compound & system & theory & remark & result \\
\hline
SiH2OCH(CH3)2(ads) on Si-terminated TiSi2(111), C54 phase & - & rev-vdW-DF2 & - & shortest O–Si bond length between adsorbate and surface 1.86 angstrom; shortest Si–Ti bond length between adsorbate and surface 2.57 angstrom; minimum Si(ads)-Si(surf) bond distance 2.78 angstrom; intramolecular C–C bond length of the adsorbed species 1.52 angstrom; C–O bond length in the adsorbate 1.48 angstrom; O–Si bond length in the adsorbate 1.81 angstrom \\
CH3O adsorbed on NiSi(111) exposing both Ni and Si atoms & - & rev-vdW-DF2 & - & shortest O–Si bond length between adsorbate and surface 1.65 angstrom; C–H bond length in the adsorbate 1.10 angstrom; C–O bond length in the adsorbate 1.43 angstrom \\
CO2 adsorbed on the Si-terminated (111) face of CoSi2 after preadsorption of 3.6 CO species per nm² & 1.12 nm² surface supercell & rev-vdW-DF2 & - & shortest O–Si bond length between adsorbate and surface 1.82 angstrom; shortest C–Co bond length between adsorbate and surface 1.87 angstrom; shortest C–Si bond length between adsorbate and surface 2.23 angstrom; O–C bond length in the adsorbate 1.31 angstrom \\
atomic O adsorbed on α-cristobalite SiO2(101) with 4.9 Si-H per nm² & θ = 0.61 nm⁻² & r²SCAN+rVV10 & at best metastable, as a reacted form is lower in r2SCAN+rVV10; a bond of the surface opens & shortest bond from adsorbate O to surface Si 1.67 angstrom; shortest interfacial O–O bond (adsorbate–surface) 1.49 angstrom \\
H2O adsorbed on bare Si(100), with buckled dimers (p(2×2)) & coverage 0.85 per nm², intact & r²SCAN+rVV10 & - & shortest bond from adsorbate O to surface Si 1.96 angstrom; largest O-H bond length change upon adsorption 0.023 angstrom \\
H2O adsorbed on the Si-terminated NiSi2(111) surface & - & rev-vdW-DF2 & - & shortest O–Si bond length between adsorbate and surface 2.13 angstrom; O–H bond length in the adsorbate 0.98 angstrom \\
CH3O adsorbate on the silicon-terminated (112) face of tetragonal-phase MoSi2 & - & rev-vdW-DF2 & - & shortest O–Si bond length between adsorbate and surface 1.66 angstrom; C–H bond length in the adsorbate 1.10 angstrom; C–O bond length in the adsorbate 1.43 angstrom \\
SiClOC(CH3)(CHC(CH3)(O))(ads) on PtSi(011) with Si surface termination (axis convention b < a < c) & - & rev-vdW-DF2 & - & shortest O–Si bond length between adsorbate and surface 1.67 angstrom; shortest C–Si bond length between adsorbate and surface 1.97 angstrom; minimum Si(ads)-Si(surf) bond distance 2.31 angstrom; shortest Si–Pt bond length between adsorbate and surface 2.41 angstrom; length of the longest C-C bond within the adsorbed species 1.52 angstrom; longest intra-adsorbate C-O bond length 1.46 angstrom \\
Si-terminated IrSi(011) slab (axes b < a < c) carrying adsorbed CH3O & - & rev-vdW-DF2 & - & shortest O–Si bond length between adsorbate and surface 1.65 angstrom; C–H bond length in the adsorbate 1.10 angstrom; C–O bond length in the adsorbate 1.43 angstrom \\